First-principles data

1. WPt in No. 123: r2SCAN (remark: without LO-TO splitting) highest Γ-point phonon frequency 165 cm⁻¹
2. YPaO₄ in No. 141, biaxial ε_∥ = +3%, (001) plane: PBEsol (remark: without LO-TO splitting) highest Γ-point phonon frequency 635 cm⁻¹
3. KAgBr₂ in No. 164: PBEsol (remark: without LO-TO splitting) highest Γ-point phonon frequency 148 cm⁻¹
4. ordered CdS₀.₅Se₀.₅ in No. 115, biaxial ε_∥ = -1.5%, (001) plane: vdW-DF-cx (remark: without LO-TO splitting) highest Γ-point phonon frequency 257 cm⁻¹